First-principles data

[r2SCAN+SOC] orthorhombic Ce2 Cr1 N3 (space group Immm): Ce orbital magnetic moment (spin quantization axis along [−0.10 1 0]) = -0.032 μB, Cr orbital magnetic moment (spin quantization axis along [−0.10 1 0]) = -0.039 μB, Ce orbital magnetic moment (spin quantization axis along [1 0.08 0]) = -0.018 μB, Cr orbital magnetic moment (spin quantization axis along [1 0.08 0]) = -0.034 μB